{"formula": "Pd6SrAs4", "sg": "P-6m2", "xc": "RPBE", "remark": "−0.27 eV and −0.27 eV on other faces", "hydrogen adsorption energy calculated with the RPBE functional [eV]": -0.039}
{"formula": "AlBe3Ta2 (0001)", "sg": "P63/mmc", "xc": "RPBE", "hydrogen adsorption energy calculated with the RPBE functional [eV]": -0.74, "sulfur adsorption energy calculated with the RPBE functional [eV]": -2.30, "DFT-RPBE ΔΔE_ads(H − S) [eV]": 1.55}